DFT results

DFT (r2SCAN) run on VCr2Rh5 (space group I4/mmm) finished: site moments (V) = -1.37 μB, site moments (Cr) = 2.71 μB
DFT (r2SCAN) run on triclinic AlPbAg2F8 (space group P-1) finished: site moments (Ag) = 0.32 μB
r2SCAN+U run on tetragonal CrFeCuO4 (space group P4122) finished: site moments (Cu) = -0.55 μB, site moments (Fe) = 3.97 μB, site moments (Cr) = 2.39 μB
DFT (r2SCAN) run on FeCr2SeS3 (space group Cm) finished: site moments (Fe) = -3.34 μB, site moments (Se) = -0.13 μB
r2SCAN+U run on monoclinic NpPbK2Cl8 (space group P2/m) finished: site moments (Np) = 2.87 μB
r2SCAN+U run on CuFeTeO6 (space group P42nm) finished: site moments (Cu) = -0.99 μB, site moments (Fe) = 3.94 μB
r2SCAN+rVV10 run on Ti4VTe8 (space group R-3m) finished: site moments (V) = 2.52 μB
DFT (r2SCAN) run on tetragonal Ir2NiMo (space group I4/mmm) finished: site moments (Mo) = -0.04 μB, site moments (Ni) = 0.19 μB, site moments (Ir) = 0.05 μB
DFT (r2SCAN) run on tetragonal CoMo2Ti3 (space group P4/mmm) finished: site moments (Mo) = -0.04 μB, site moments (Co) = 1.27 μB
DFT (r2SCAN) run on tetragonal GaNiTi2 (space group P4/mmm) finished: site moments (Ni) = 0.23 μB
r2SCAN+U run on NaTl2WF6 (space group C2/m) finished: site moments (W) = 1.50 μB
r2SCAN+U+rVV10 run on triclinic Cr2ZnF12 (space group P-1) finished: site moments (Cr) = 0.85 μB
DFT (r2SCAN) run on monoclinic Ce3N2Te2 (space group C2/m) finished: site moments (N) = -0.05 μB
DFT (r2SCAN) run on tetragonal Pd9RhMn2 (space group P4/mmm) finished: site moments (Mn) = 4.19 μB, site moments (Rh) = 1.18 μB
DFT (r2SCAN) run on Ni3Rh3Ga (space group R-3) finished: site moments (Ni) = 0.82 μB, site moments (Rh) = 0.50 μB
DFT (r2SCAN) run on rhombohedral PtNi3Ca2 (space group R-3m) finished: site moments (Ni) = 0.29 μB, site moments (Pt) = 0.06 μB
DFT (r2SCAN) run on monoclinic PtRh2Co2 (space group C2/m) finished: site moments (Co) = 2.22 μB, site moments (Rh) = 0.81 μB, site moments (Pt) = 0.36 μB
r2SCAN+U+rVV10 run on monoclinic VSn2I6 (space group C2/m) finished: site moments (V) = 2.71 μB
DFT (r2SCAN) run on monoclinic ReFr2F7 (space group C2/c) finished: site moments (Re) = 0.98 μB
r2SCAN+U run on tetragonal ZrCrCeO6 (space group P42nm) finished: site moments (Ce) = 0.05 μB, site moments (Cr) = 1.77 μB
DFT (r2SCAN) run on C14 Co2Ta finished: site moments (Ta) = 0.10 μB
DFT (r2SCAN) run on orthorhombic Pt2Ni (space group Pnma) finished: site moments (Ni) = 1.15 μB
DFT (r2SCAN) run on monoclinic PuNpLi2S4 (space group P2/m) finished: site moments (Np) = 3.61 μB, site moments (Pu) = 4.75 μB
DFT (r2SCAN) run on monoclinic YbPuP2O8 (space group C2) finished: site moments (Yb) = -0.68 μB, site moments (Pu) = 4.26 μB